crystal	theory	result
MgAl2O4 (100) (Fd-3m) grown on ZnGa2Se4 (001) (I-4), lattice match 2	r²SCAN+rVV10	shortest distance across 1.84 Å
MnAl (201) (P4/mmm) grown on CaMg2Bi2 (10-11) (P-3m1)	r²SCAN+rVV10	shortest distance across 2.71 Å; interface dipole 1.01 eV
Au (100) (Fm-3m) grown on LaOF (001) (P4/nmm)	r²SCAN+rVV10	shortest distance across 2.43 Å; interface dipole -0.309 eV
Fm-3m PrH2(110) on Pmc21 InGaN2(100) [wurtzite (11-20)]	r²SCAN+rVV10	shortest distance across 1.97 Å; interface dipole -1.99 eV
ZrTe2 (0001) (P-3m1) grown on Zn2SnO4 (011) (Imma) [spinel (111)], lattice match 2	r²SCAN+rVV10	shortest distance across 2.93 Å
Ag (111) (Fm-3m) grown on Ag2BaSnSe4 (001) (I222)	r²SCAN+rVV10	shortest distance across 2.63 Å; interface dipole -0.133 eV
Cu (111) (Fm-3m) grown on KBrO3 (11-20) (R3m), lattice match 2	r²SCAN+rVV10	shortest distance across 1.86 Å; interface dipole 0.454 eV
ZrTe (10-10) (P-6m2) grown on FeGa3 (001) (P42/mnm)	r²SCAN+rVV10	shortest distance across 2.76 Å; interface dipole 0.545 eV